DFT results

Crystal; Method; Remark; Em^[1-20] (Cl interstitial/interstitialcy) [eV]
GB diffusion of Cl in the Σ5 (210)[001] symmetric tilt GB of fcc Cu; RPBE; "the same calculation in r2SCAN missed its lab check; may depend on the cell's width"; 0.93